Simulation summary

gas-phase reaction Ru(allyl)2(cod) → Ru(allyl)2 + cod, cod: 1,5-cyclooctadiene; PBE0-D3(BJ); shortest Ru-C distance to the leaving ligand in the reactant: 2.189 Å; longest Ru-C distance to the leaving ligand in the reactant: 2.195 Å; total Wiberg-Mayer bond order to the leaving ligand: 1.79; Bader charge on the leaving ligand in the reactant: -0.26 e; electronic dissociation energy to unrelaxed fragments: 463 kJ/mol
gas-phase reaction Ru(PhEt)(C4H6) → Ru(C4H6) + PhEt, C4H6: butadiene, PhEt: ethylbenzene; PBE0-D3(BJ); shortest Ru-C distance to the leaving ligand in the reactant: 2.190 Å; longest Ru-C distance to the leaving ligand in the reactant: 2.229 Å; total Wiberg-Mayer bond order to the leaving ligand: 1.85; Bader charge on the leaving ligand in the reactant: -0.18 e; electronic dissociation energy to unrelaxed fragments: 344 kJ/mol